An I atom (bonded to Ti, and to 2 Mo of the surface; one of 2 alike) of intact adsorbed TiI4 on bare Mo(110) (coverage 0.89 per nm²) was studied in r2SCAN+rVV10 (remark: partly dissociated, with a bond stretched by over 18%; at best metastable, as a reacted form is lower), where its bond length I-Ti equals 2.86 Å, its shortest bond length I-Mo (to the surface) equals 2.89 Å, its longest bond length I-Mo (to the surface) equals 2.96 Å and its height above the adsorbate-free surface's top heavy atom equals 2.7 Å.